We ran PBE on CrNb$_{2}$CN$_{2}$ (Immm, #71) and found that its electronic density of states near the Fermi level (within about 0.2 eV) is 0.505 states/eV per atom, its spin polarization near the Fermi level is 18.03 % and its highest spin magnetic moment among all atomic sites is 2.249 μ_B.
When Pd (Fm$\bar{3}$m, #225) is calculated with PBE, the electronic density of states near the Fermi level (within about 0.2 eV) is 2.155 states/eV per atom and the Fermi-surface average of v$_{F}$ is 2.924 10⁵ m/s.
We ran BLYP on NaCl-type ScBi(001) surface (5.9 Å film) (remark: doubtful) and found that its electronic density of states near the Fermi level (within about 0.2 eV) is 0.141 states/eV per atom.
When L10 NiCu is calculated with LDA (remark: doubtful), the electronic density of states near the Fermi level (within about 0.2 eV) is 1.131 states/eV per atom.
When ZnSnCTe (R3m) is calculated with WC, the electronic density of states near the Fermi level (within about 0.2 eV) is 0.137 states/eV per atom.
When PtPdSi$_{2}$(010) surface (Pmc2$_{1}$, #26) (18.0 Å film) is calculated with RPBE, the electronic density of states near the Fermi level (within about 0.2 eV) is 0.417 states/eV per atom.
We ran PBE on a film with its surfaces parallel to the (10$\bar{1}$0) planes of MoP (about 14 Å thick, with C for the outermost P) and found that its electronic density of states near the Fermi level (within about 0.2 eV) is 0.591 states/eV per atom.
We ran r²SCAN on the (110) surface of B2 ScRu (Pm-3m) (4.5 Å film) and found that its electronic density of states near the Fermi level (within about 0.2 eV) is 1.506 states/eV per atom.